With r2SCAN meta-GGA, we obtain for ErPd3Ge2 (space group C2/m) a modulus of elasticity in shear of 43 GPa and a Young's modulus E of 117 GPa.
Calculations on ordered MoSe0.5S1.5 (space group P3m1, trigonal) with r2SCAN+rVV10 yield a modulus of elasticity in shear of 39 GPa and a Young's modulus E of 94 GPa.
Calculations on RbWF6 (space group R-3, rhombohedral) with r2SCAN meta-GGA yield a modulus of elasticity in shear of 9 GPa and a Young's modulus E of 23 GPa.
Calculations on ZrRh3Au2 (space group P-3m1) with r2SCAN meta-GGA yield a modulus of elasticity in shear of 64 GPa and a Young's modulus E of 172 GPa.
With r2SCAN meta-GGA, we obtain for B2 LiHg a modulus of elasticity in shear of 19 GPa and a Young's modulus E of 48 GPa.
Calculations on BaIn4O7 (space group C2/c, monoclinic) with r2SCAN meta-GGA yield a modulus of elasticity in shear of 16 GPa and a Young's modulus E of 45 GPa.
With r2SCAN+rVV10, we obtain for LiBaAgGeS4 (space group P-421m, tetragonal) a modulus of elasticity in shear of 22 GPa and a Young's modulus E of 58 GPa.
Calculations on Sr3GdB3N6 (space group R-3m, rhombohedral) with r2SCAN meta-GGA yield a modulus of elasticity in shear of 50 GPa and a Young's modulus E of 128 GPa.
Calculations on Ca2Pd (space group P-62m, hexagonal) with r2SCAN meta-GGA yield a modulus of elasticity in shear of 15 GPa and a Young's modulus E of 41 GPa.
With r2SCAN+rVV10, we obtain for Cs11InNb4Te4S12 (space group P1, triclinic) a modulus of elasticity in shear of 7 GPa and a Young's modulus E of 17 GPa.
Calculations on TiAl2Si (space group I4/mmm, tetragonal) with r2SCAN meta-GGA yield a modulus of elasticity in shear of 93 GPa and a Young's modulus E of 224 GPa.
Calculations on PrCo2Ge2 (space group I4/mmm, tetragonal) with r2SCAN meta-GGA yield a modulus of elasticity in shear of 70 GPa and a Young's modulus E of 174 GPa.
Calculations on NaNi2AlO6 (space group P2/m, monoclinic) with r2SCAN+U+rVV10 yield a modulus of elasticity in shear of 48 GPa and a Young's modulus E of 118 GPa.
Calculations on LiZn2GaS4 (space group Pmn21, orthorhombic) with r2SCAN+rVV10 yield a modulus of elasticity in shear of 29 GPa and a Young's modulus E of 76 GPa.
Calculations on ZnTcO3F3 (space group R3, rhombohedral) with r2SCAN+rVV10 yield a modulus of elasticity in shear of 36 GPa and a Young's modulus E of 83 GPa.
Calculations on Y2Mg3ONSe3Br (space group P21/m) with r2SCAN+rVV10 yield a modulus of elasticity in shear of 42 GPa and a Young's modulus E of 106 GPa.
With r2SCAN meta-GGA, we obtain for Y4N2Te3 (space group P21/c, monoclinic) a modulus of elasticity in shear of 25 GPa and a Young's modulus E of 67 GPa.
With r2SCAN meta-GGA, we obtain for SrSc2RuGe (space group P4/nmm, tetragonal) a modulus of elasticity in shear of 42 GPa and a Young's modulus E of 105 GPa.
With r2SCAN meta-GGA, we obtain for BaIrZn (space group P63/mmc, hexagonal) a modulus of elasticity in shear of 25 GPa and a Young's modulus E of 66 GPa.
Calculations on RbTi5O8 (space group Pm, monoclinic) with r2SCAN meta-GGA yield a modulus of elasticity in shear of 45 GPa and a Young's modulus E of 118 GPa.
With DFT (PBEsol), we obtain for RbTi3N4 (space group R-3m, rhombohedral) a modulus of elasticity in shear of 115 GPa and a Young's modulus E of 285 GPa.
Calculations on BaSc35As25S10 (space group Pmmm, orthorhombic) with r2SCAN meta-GGA yield a modulus of elasticity in shear of 59 GPa and a Young's modulus E of 146 GPa.
Calculations on Na2Mo2O7 (space group Cmce, orthorhombic) with r2SCAN meta-GGA yield a modulus of elasticity in shear of 27 GPa and a Young's modulus E of 68 GPa.
Calculations on ordered K0.5Na0.5NbTe2 (space group Pnnm, orthorhombic) with r2SCAN+rVV10 yield a modulus of elasticity in shear of 32 GPa and a Young's modulus E of 79 GPa.